| crystal | space group | system | theory | remark | result |
|---|---|---|---|---|---|
| F$_2$H$_2$Sn | P2$_1$ | isolated sheet, 1 layer | r²SCAN-L | - | hole effective mass (harmonic mean over directions) 2.399 mₑ |
| AsCd$_2$Ge$_2$P$_3$ | C2 | - | r2SCAN meta-GGA | - | volume 23.1 Å3/atom |
| Ag$_2$Au$_5$In$_6$Sb$_2$ | P1 | neutral antimony vacancy (VSb) (10-fold site), 30-atom cell | r2SCAN meta-GGA | - | average DOS within approximately ±0.4 eV of the Fermi level 0.348 states/eV per atom |
| CsCl-type RuSi | Pm$\bar{3}$m | iron dopant on a silicon site (FeSi), 1 in 16 | r²SCAN+rVV10 | doubtful | substitution energy 0.73 eV |
| BiSbTe$_3$ | Pmn2$_1$ | isolated sheet, 1 layer | r²SCAN+D3(BJ) | - | hole effective mass (harmonic mean over directions) 0.713 mₑ |
| ThPdPb | F-43m | neutral Th vacancy, 24-atom cell | r2SCAN meta-GGA | - | mean radial shift ⟨Δr⟩ of the defect's first neighbours (negative if inward) 0.112 angstrom; largest displacement of a host atom 0.143 angstrom |
| CdNa$_2$Se$_4$Sn | I$\bar{4}$2m | - | HSE06 hybrid DFT | - | calculated energy gap 2.31 eV |
| Br$_5$ClZr$_2$ | Amm2 | neutral chlorine vacancy (VCl), 32-atom cell, from the pure elements | HSE06+D3(BJ) | doubtful: it includes the strain energy of another functional's geometry | formation energy 4.69 eV |
| MnO$_4$Ti | P2/c | - | HSE12s | not the ground state | calculated largest energy gap near the Fermi level 2.660 eV; calculated gap between the highest occupied and lowest unoccupied levels 2.660 eV; maximum site-projected spin moment 3.060 Bohr magnetons |
| AgAuK$_2$O$_4$ | Amm2 | neutral oxygen vacancy (VO) (site 1 of 2), 32-atom cell, from the pure elements | r2SCAN meta-GGA | - | formation energy 1.83 eV |
| BFeSc$_2$Zn | C2/m | - | SevenNet-l3i5 (machine-learned potential) | - | volume 16.2 Å3/atom |
| Ag$_2$Na$_4$PSb | Amm2 | neutral sodium-on-silver antisite defect (NaAg), 32-atom cell, from the pure elements | MACE-MPA-0 (machine-learned potential) | - | formation energy 0.39 eV |
| FeHf$_3$Se$_2$Zr$_3$ | P31m | - | GGA-PBEsol | - | volume 18.5 Å3/atom |
| Rb2Al3 | I4/mmm | - | MACE-MPA-0 (machine-learned potential) | - | volume 32.0 Å3/atom |
| CNbTa | P3m1 | scandium dopant on a niobium site (ScNb) (site 4 of 5), 20% Sc | GGA-PBEsol | - | average DOS within approximately ±0.4 eV of the Fermi level 0.505 states/eV per atom |
| Al$_2$GaInP$_4$ | Pmm2 | ruthenium dopant on a gallium site (RuGa), 1 in 4 | HSE06 hybrid DFT | doubtful: it includes the strain energy of another functional's geometry | substitution energy 1.88 eV |